Calculations on Ga on Zr's site in monoclinic ZrO2 (space group P21/c) (charge +1, spin 1, about C1 symmetry, nucleus: Zr with 7 O at 2.06 to 2.27 Å, 3.72 Å from the atom with the most spin) with PBEsol on HSE06 geometries (remark: a lower, rearranged state exists; the isotropic part lacks core polarization) yield a ⁹¹Zr anisotropic hyperfine coupling constant b (A∥ = a + 2b) of -0.28 MHz.
With hybrid DFT (HSE06), we obtain for Al on Zr's site next to Y on Hf's site in HfZrO4 (space group Pc) (polar orthorhombic phase, Hf and Zr in alternate (001) planes, charge -1, spin 1/2, about C1 symmetry, nucleus: Zr with 7 O at 2.03 to 2.31 Å, 4.67 Å from the atom with the most spin) (remark: this charge is never the stable one; the isotropic part lacks core polarization) a ⁹¹Zr anisotropic hyperfine coupling constant b (A∥ = a + 2b) of -0.79 MHz.